DFT results

Calculations on a Sm self-interstitial (Sm_i) in Na3SmBr6 [No. 148] with r2SCAN+rVV10 with HSE06 band edges yield a unpaired electrons outside 4f shells (charge +3) of 0.00, a unpaired electrons outside 4f shells (charge +2) of 1, a unpaired electrons outside 4f shells (charge +1) of 2, a unpaired electrons outside 4f shells (charge 0) of 3 and a unpaired electrons outside 4f shells (charge -1) of 2.